Computed values

C2HfMo3N2 [P-3m1, no. 164] | PBEsol | electronic density of states near the Fermi level (within about 0.2 eV): 0.247 states/eV per atom | isotropic shear modulus μ (Hill approximation): 228.0 GPa | Hill-averaged Young's modulus: 556.6 GPa | C11: 590.0 GPa | C12: 164.5 GPa | C13: 185.2 GPa